DFT results

OH-terminated α-cristobalite SiO2(101), 4.9 single SiOH/nm², reaction O-Fe(iPr-amd)* + H2 → O-FeH* + HiPr-amd (co-reactant's ligand exchange; following O-H* + Fe(iPr-amd)2 → O-Fe(iPr-amd)* + HiPr-amd; the grafted Fe is bonded to one O and one OH of the surface; iPr-amd = N,N'-diisopropylacetamidinato), 1.63 nm² supercell
functional: transition-state theory on r²SCAN+rVV10
remark: this method missed its lab check on barriers; a lower path may exist; the products lie above the transition state
log10 of the gas-surface reaction rate in s⁻¹ per free site at a reactant gas pressure of 1 Torr and 100 °C: -4.8
log10 of the gas-surface reaction rate in s⁻¹ per free site at a reactant gas pressure of 1 Torr and 200 °C: -3.0
log10 of the gas-surface reaction rate in s⁻¹ per free site at a reactant gas pressure of 1 Torr and 300 °C: -1.8
log10 of the gas-surface reaction rate in s⁻¹ per free site at a reactant gas pressure of 1 Torr and 400 °C: -0.9

β-Ga2O3(010), hydroxylated, terminal OH 5.8 nm⁻², bridging OH 5.8 nm⁻², reaction O-SnMe3* + H2O → O-SnMe2(OH)* + CH4 (co-reactant's ligand exchange; following O-H* + SnMe4 → O-SnMe3* + CH4; the grafted Sn is bonded to one O of the surface), 1.37 nm² supercell
functional: transition-state theory on ωB97M-V//r²SCAN+rVV10
remark: r2SCAN+rVV10 missed its lab check on barriers
log10 of the gas-surface reaction rate in s⁻¹ per free site at a reactant gas pressure of 1 Torr and 100 °C: -7.1
log10 of the gas-surface reaction rate in s⁻¹ per free site at a reactant gas pressure of 1 Torr and 200 °C: -5.5
log10 of the gas-surface reaction rate in s⁻¹ per free site at a reactant gas pressure of 1 Torr and 300 °C: -4.4
log10 of the gas-surface reaction rate in s⁻¹ per free site at a reactant gas pressure of 1 Torr and 400 °C: -3.6
log10 of the rate constant in s⁻¹ from the adsorbed state at 100 °C: -6.7
log10 of the rate constant in s⁻¹ from the adsorbed state at 200 °C: -2.7

fluorinated α-Al2O3(0001) with 15.3 F/nm², ligand transfer F* + TaCl5 → Cl* + TaFCl4, which hands Cl to a top Al atom (originally bonded to 3 O and 3 F), 1.37 nm² supercell
functional: transition-state theory on ωB97M-V//r²SCAN+rVV10
remark: r2SCAN+rVV10 missed its lab check on barriers; a lower path may exist; a surface atom is also pulled from its site; the products lie above the transition state
log10 of the rate of passing over the activation barrier in s⁻¹ per available site, gas reactant at 1 Torr, 150 °C: -21.0
log10 of the rate of passing over the activation barrier in s⁻¹ per available site, gas reactant at 1 Torr, 250 °C: -16.8
log10 of the rate of passing over the activation barrier in s⁻¹ per available site, gas reactant at 1 Torr, 350 °C: -13.9
log10 of the rate constant (s⁻¹) from the adsorbed state at 150 °C: -13.1
log10 of the rate constant (s⁻¹) from the adsorbed state at 250 °C: -8.1
log10 of the rate constant (s⁻¹) from the adsorbed state at 350 °C: -4.8

hydrogen-terminated InN(0001) surface, reaction GeH4(g) + H* → GeH3* + H2(g) (exchange with a surface group; the molecule's H atom bonds to the surface group's H atom, and the rest of the molecule stays on the surface) at a surface In atom, H on 3 of every 4 surface atoms, 1.30 nm² slab cell
functional: transition-state theory on ωB97M-V//r²SCAN+rVV10
remark: not checked against measurements
log10 of the gas-surface reaction rate in s⁻¹ per free site at a reactant gas pressure of 1 Torr and 400 °C: -1.1
log10 of the gas-surface reaction rate in s⁻¹ per free site at a reactant gas pressure of 1 Torr and 550 °C: -0.2
log10 of the gas-surface reaction rate in s⁻¹ per free site at a reactant gas pressure of 1 Torr and 700 °C: 0.4
log10 of the rate constant in s⁻¹ from the adsorbed state at 400 °C: 3.5
log10 of the rate constant in s⁻¹ from the adsorbed state at 550 °C: 5.0
log10 of the rate constant in s⁻¹ from the adsorbed state at 700 °C: 6.0